Simulation summary

NiSe2O5 (C2/c), neutral O vacancy (site 2 of 3), 32-atom cell, from the pure elements by DFT-r2SCAN -> formation energy 2.83 eV
Sr2YAg2 (P4/mbm), Au substituting for Ag, 1 in 12 by rev-vdW-DF2 -> density of states within about 0.4 eV of the Fermi level 0.887 states/eV per atom
RbFeS2O8 (P-3), neutral Fe interstitial, 36-atom cell by DFT-PBEsol (remark: not the ground state) -> net spin moment of the cell 17 μB, largest spin moment on one atom 3.633 μB
Zn3Ni4Mn2 (C2/m) by PET-OMat-S (machine-learned potential) -> formation energy -0.17 eV per atom
(11-20)-oriented Al2CuTi surface (R-3m), film 4.2 angstroms in thickness by DFT-r2SCAN -> density of states within about 0.2 eV of the Fermi level 0.804 states/eV per atom
(11-20)-oriented HfScN2 surface (R-3m), film 9.5 angstroms in thickness by DFT-r2SCAN -> mean distance to the nearest neighbour 2.173 Å, distance between the film's outermost nuclei 7.886 Å, shortest distance between two atoms 2.103 Å
VMnP2O8F2 (P-1), neutral vacant oxygen site (site 2 of 4), 28-site supercell by DFT-HSE06 -> theoretical widest gap near the Fermi level 2.924 eV, theoretical gap between filled and empty levels 2.924 eV, net spin moment of the cell 10 μB, largest spin moment on one atom 3.463 μB
RhLiKF6 (P312), neutral hydrogen at an interstitial site, 27-site supercell by DFT-HSE06 -> theoretical widest gap near the Fermi level 2.224 eV, theoretical gap between filled and empty levels 0.101 eV, net spin moment of the cell 2 μB, largest spin moment on one atom 0.685 μB
La6IrP2Se3 (P-1), Te substituting for Se (site 2 of 2), 1 in 9 by DFT-HSE06 -> substitution energy 0.91 eV
(10-10)-oriented V3Ag2S6Se surface (P-62m), film 4.7 angstroms in thickness by DFT-PBEsol -> work function 4.86 eV
(100)-oriented SrLi2AsH surface (Cmcm), film 4.2 angstroms in thickness by SCAN (remark: doubtful: it includes the strain energy of another functional's geometry) -> surface energy 0.71 J/m²
AlGa3In2P4Sb2 (Cm) by DFT-r2SCAN -> mean distance from In to its 4 nearest neighbours 2.614 Å, mean distance from Ga to its 4 nearest neighbours 2.473 Å